DFT results

With PET-OMAD-S+D3(BJ) (machine-learned potential), we obtain for AlGa5Sb6 (P3m1) (biaxial ε∥ = +0.75%, (11-20) plane) an E_strain of 1.055 meV/atom and a half-trace of the in-plane stress tensor (compression negative) of 0.797 GPa.
With MACE-MPA-0 (machine-learned potential), we obtain for lithium indium oxide (P-6m2) (remark: without LO-TO splitting) a highest phonon wavenumber at q = 0 (without LO–TO splitting) of 593 cm^-1.
With LDA, we obtain for Mo3NbW2 (C2/m) (biaxial ε∥ = -1.6%, (001) plane) a unit-cell parameter a of 9.782 angstrom, a unit cell dimension b of 3.087 angstrom, a cell parameter along the c axis of 6.336 angstrom, a crystallographic density Dx of 13.65 g cm⁻³, an average nearest-neighbor distance of 2.678 angstrom and a minimum distance from Mo to its nearest neighbors of 2.670 angstrom.
Calculations on HfSSe (P3m1) with PBE+D3(BJ) yield a unit-cell parameter a of 3.660 angstrom, a cell parameter along the c axis of 5.912 angstrom, a crystallographic density Dx of 7.009 g cm⁻³, an average nearest-neighbor distance of 2.583 angstrom, a minimum distance from Hf to its nearest neighbors of 2.540 angstrom and a maximum first-shell Hf–neighbour separation r_max of 2.671 angstrom.